Computed values

hydroxylated (101) face of α-cristobalite SiO₂ with 4.9 OH nm⁻² present as single silanols, band of the bend of OH bonded to Hf and Si (mixed with the Si-O stretch of O bonded to Hf and Si; 2 modes per cell) at the reacting site after the step O-HfBr3* + NH3 → O-HfBr2(NH2)* + HBr (earlier: HfBr4 binds at O-H and loses Br as HBr), 1.6 nm² cell
functional: r2SCAN+rVV10
remark: such values missed their lab check in r2SCAN+rVV10; the product may have lower forms
intensity-weighted harmonic frequency ΣI_iω_i/ΣI_i: 1041 cm-1
harmonic wavenumber with deuterium substituted for hydrogen: 966 cm-1